## SnSb2Te4 [R-3m], Sb-site Au, 1 in 8
DFT-LDA results
remark: doubtful: it includes the strain energy of another functional's geometry
substitution energy: 0.72 eV

## AlB2-type NbB2 [P6/mmm], Pt substituting for Nb, 1 in 8
OFR2 results
remark: doubtful: it includes the strain energy of another functional's geometry
substitution energy: 3.86 eV

## alpha-gallia, O-site H, 1 in 24
hybrid DFT (HSE06) results
substitution energy: 6.04 eV

## ZnInPS [R3m], Zn-site Ga, 1 in 7
hybrid DFT (HSE06) results
remark: doubtful: it includes the strain energy of another functional's geometry
substitution energy: 1.39 eV

## Zr2SnPtS8 [P-3m1], V substituting for Pt, 1 in 4
rev-vdW-DF2 results
substitution energy: -0.46 eV

## Ba3In2Sn3 [P21/m], Sn-site Bi (9-fold site), 1 in 12
PET-OMat-S (machine-learned potential) results
substitution energy: -0.27 eV

## CaYPd4Al2 [P-6m2], Y-site Ta, 1 in 4
SevenNet-0 (machine-learned potential) results
substitution energy: 2.10 eV

## Rh4SiP [R-3m], S substituting for P, 1 in 4
PET-OMat-S (machine-learned potential) results
substitution energy: 1.44 eV